DFT results

Ba₂Sr(BO₃)₂ (C2/m, No. 12) by r2SCAN+U ΔSCF, scaled to measurement → first 4f–5d transition energy of divalent europium in absorption 2.19 eV